Computed values

According to DFT-r2SCAN, Pd2GaSn3 (Pcca) has a bulk modulus B_0 of 95 GPa. At the r2SCAN0 level, Mg8UO4(SO4)7 (Cmm2) shows a net spin moment of 0.0 μ_B/atom. At the DFT-r2SCAN level, Zr2CO2 (P-3m1) shows a volume per atom of 12 Å³/atom. According to DFT-r2SCAN, ZnBe2N2 (P-3m1) has a density of 4.81 g/cm³, an energy relative to competing phases of 90 meV atom⁻¹ and an energy of cohesion of 4.44 eV per atom. As measured, AlSb (F-43m) has a band gap of 1.63 eV (zincblende). At the DFT-HSE06 level, AlSb shows a theoretical band gap of 1.8 eV. According to r2SCAN+rVV10, NaTeO3 (P21/c) has a volume per atom of 12 Å³/atom. At the DFT-r2SCAN level, Ni2Hf3S6 (P31m) shows a bulk modulus B_0 of 91 GPa. According to DFT-r2SCAN, Ti2W3N5 (C2/m) has a net spin moment of 0.0 μ_B/atom.